First-principles data

formula & space group & system & method & remark & result \\
\hline
MgZr$_2$Sc & I$\bar{4}$m2 & - & HSE06 & - & calculated electronic band gap 0.00 eV \\
half-Heusler BiNiY & - & at 8 GPa & PBEsol & - & lowest Γ-point phonon frequency excluding acoustic modes (imaginary reported as negative) 173.6 cm⁻¹; κ$_l$,avg (300 K) 13.76 W/(m K); isotropic average of the lattice thermal conductivity tensor at 300 K in the absence of isotopic disorder 13.92 W/(m K) \\
MnIrZrMg & F$\bar{4}$3m & - & HISS & without LO-TO splitting & ω$_{max}$(Γ) 297 cm⁻¹ \\
Ta$_2$WS$_2$Se$_4$ & Cm & - & rVV10 & - & incompressibility 51 GPa \\
SrGa2 & I41/amd & - & r²SCAN & - & ρλ product along [001] 32.22 10⁻¹⁶ Ω m² \\
Cu$_4$NbTi & Immm & - & GAM & - & V/N 14.0 Å3/atom \\
AuCaAs & P$\bar{6}$m2 & - & optPBE-vdW & - & N(E) within ~0.2 eV of E$_F$ 0.267 states/eV per atom; average electron speed at the Fermi level 3.982 10⁵ m/s; shear modulus (VRH average) 22.34 GPa; E$_{VRH}$ 59.65 GPa; elastic stiffness c11 127.6 GPa; elastic stiffness c12 83.79 GPa \\
HfSrF$_6$ & Fm$\bar{3}$m & started as R-3 & LDA & - & average electronic part of the relative permittivity 1.887; orientationally averaged refractive index in the long-wavelength limit 1.374; birefringence Δn (n$_e$ − n$_o$) 0.000 \\
YCaS$_2$ & P4/mmm & - & PBEsol & - & lowest Γ-point phonon frequency excluding acoustic modes (imaginary reported as negative) 121.6 cm⁻¹; basal-plane ρ$_e$-ph at 300 K 16.70 μΩ-cm; c-axis resistivity due to electron-phonon scattering at 300 K 14.65 μΩ-cm; electron-phonon coupling strength λ 0.291; mean free path of electrons at 300 K 11.09 nm \\
Ga$_2$InZr & I$\bar{4}$m2 & - & PBEsol & - & elastic stiffness c13 48.66 GPa; elastic stiffness c33 185.6 GPa; elastic stiffness c44 70.23 GPa; Drude ħω_p (rms average over x, y and z) 4.918 eV; bare in-plane plasma frequency ω$_p$,ab 5.074 eV; intraband plasma frequency ω$_p$ (E ∥ c) 4.590 eV \\
TlCaSeBr & R3m & - & AFQMC & - & energy of cohesion 3.663 eV per atom \\
MgCa$_2$S$_3$ & P$\bar{3}$m1 & - & GLLB-SC & - & hole eff. mass (directional harmonic avg.) 0.644 m_e \\